FeNiSiP$_{5}$ (space group #12); DFT (r2SCAN); ρ 4.19 g/cm³; cohesive energy of the solid 4.17 eV/atom
SrLaMnTaO6 (space group P21); r²SCAN+U; formation energy -3.3 eV/atom
CuSO$_{4}$ (space group #62); hybrid DFT (HSE06); calculated bandgap energy 3.8 eV
Mg$_{29}$Zn$_{8}$Sc$_{2}$O$_{40}$ (space group #25); DFT (r2SCAN); magnetization M 0.0 Bohr magnetons per atom
Cs2C14As3 (space group P-1); r²SCAN+rVV10; largest atomic magnetic moment 0.08 μB; μ_0M_s 0.01 T; absolute spin polarisation at the Fermi level 59 %
ThGeO (space group P4/nmm); DFT (r2SCAN); formation energy -2.2 eV/atom
ordered Cd$_{0.5}$Zn$_{0.5}$Te(100) surface (space group #115); r²SCAN+rVV10; surface energy per unit area 0.4 J m-2
Zn$_{3}$In$_{3}$N$_{4}$ (space group #160); DFT (r2SCAN); magnetization M 0.0 Bohr magnetons per atom
CdS (space group #44); hybrid DFT (HSE06); calculated bandgap energy 1.9 eV [experiment: CdS (β): band gap = 2.5 eV (single crystal)]
WCoB (space group #62); DFT (r2SCAN); shear modulus 215 GPa; elastic modulus 536 GPa
K2NiF4-type Ba$_{2}$PbO$_{4}$(001) surface; DFT (r2SCAN); surface energy per unit area 0.6 J m-2
Cs3Mo2O8 (space group C2/c); r²SCAN+U; shear modulus 8 GPa; elastic modulus 20 GPa